Calculations on SeTe$_{3}$W$_{2}$ (P3m1) (4 GPa) with PBE0 yield a calculated lowest direct bandgap of 2.107 eV.

With rev-vdW-DF2, we obtain for MoN$_{6}$Nb$_{5}$ (Amm2) (uniaxial strain ε = +1% along [010]) a density of states within about 0.4 eV of the Fermi energy of 0.229 states/eV per atom.

With rev-vdW-DF2, we obtain for K$_{2}$PPb$_{2}$Sb (P3m1) a lowest ω$_{opt}$(Γ) (< 0 if imaginary) of 30.52 cm⁻¹.

With GGA-PBEsol, we obtain for Sn4SSe3 (P4/mmm) a V/N of 25.6 Å^3/atom.